The (120) surface of CuGa2PN4 (Pmn21) was studied in DFT-r2SCAN, where its surface energy equals 1.59 J/m².

Within DFT-r2SCAN, Ta36SnSi17C18 (P-6m2) is found to have a shear modulus of 117 GPa and a Young's modulus of 301 GPa.